Calculations on a freestanding Hf0.5Zr0.5O2 membrane with (100) faces and 6 cation layers, derived from the monoclinic P21/c polymorph (clean (1×2) slab, Hf planes alternating with Zr planes) with one-shot HSE06 on r²SCAN+rVV10 orbitals and geometries (remark: this method missed its lab check; the k-mesh can miss a band edge) yield an ionisation energy (from the bulk band edge, mean of both faces) of 8.57 eV.
Calculations on a freestanding HfO2 membrane with (001) faces and 6 cation layers, derived from the monoclinic P21/c polymorph (under -1.5% biaxial strain, clean surfaces) with one-shot HSE06 on r²SCAN+rVV10 orbitals and geometries (remark: not checked against measurements; the k-mesh can miss a band edge) yield an ionisation energy (mean of both faces) of 8.33 eV, an electron affinity (mean of both faces) of 2.87 eV and a calculated band gap (counting any surface states) of 5.46 eV.
Calculations on a free-standing (010) film of 6 cation layers cut from polar orthorhombic (Pca21) ZrO2 (polar axis c, with 1 × (O replaced by NH) on each face per 27 Å² cell) with one-shot HSE06 on r²SCAN+rVV10 orbitals and geometries (remark: this method missed its lab check; sensitive to the arrangement of H; the k-mesh can miss a band edge) yield an ionisation energy (from the bulk band edge, mean of both faces) of 7.56 eV.